Simulation summary

compound	space group	theory	theoretical SOC-corrected minimum direct gap [eV]
RbSnBr2F	P21/m	r2SCAN+rVV10	3.06
ThSO7Te	P2_1/c, #14	r²SCAN	4.77
SnHgK2Se4	I-42m, #121	r2SCAN+rVV10	1.88
ordered LaI2.5Cl0.5	Pm, #6	r2SCAN+rVV10	2.38
CuBiO2	P6_3/mmc, #194	r²SCAN	1.17
SnPbNa2F6	R3, #146	r²SCAN	3.86
CaSrTl2F6	P2_1/c, #14	r²SCAN	4.20
GaTlNaI3	P2_1/m, #11	r2SCAN+rVV10	1.57
Pb2Ba3TeO9	P-1, #2	r²SCAN	1.08
MgSb	Pbca, #61	r2SCAN+rVV10	1.37
Pt3Cd2O8	R-3m, #166	r²SCAN	2.02
In2AgSbO6	R3, #146	r²SCAN	0.45
YPTeSe3	P-1, #2	r2SCAN+rVV10	0.92
HgB12H12	C2/c, #15	r²SCAN	2.68
Al2Os3Si3	P-1, #2	r²SCAN	0.66
PtPdY2Sb2	Pm, #6	r²SCAN	0.30
ordered Sr0.5Ca0.5Po	R-3m, #166	r2SCAN+rVV10	1.64
Ra2LiIO6	Fm-3m, #225	r²SCAN	2.89
Ru2Nb2SbAs	Pm, #6	r²SCAN	0.91
SiTe2	Ibam, #72	r2SCAN+rVV10	0.46
Bi2AlLiK2	Ibam, #72	r2SCAN+rVV10	0.60
ScBi2Tl3S6	C2/m, #12	r2SCAN+rVV10	1.16
Sn3Sb4	P-43m, #215	r2SCAN+rVV10	0.09
CdBa2PoO6	Fm-3m, #225	r²SCAN	0.24
MgSr3I6Br2	C2/m, #12	r2SCAN+rVV10	3.42
NbTaNa2Te4	P-6m2, #187	r2SCAN+rVV10	0.63
ThGaRbBr6	P-31c, #163	r2SCAN+rVV10	3.39
PaIn3Pb2Te6	C2/m, #12	r2SCAN+rVV10	0.43
AuAgCl6	C2/m, #12	r2SCAN+rVV10	0.81
NaAgBiCl5	C2/c	r2SCAN+rVV10	2.39
Au2BaSiSe4	I222, #23	r2SCAN+rVV10	1.10
GaAlSb2	I-42d	r2SCAN+rVV10	1.08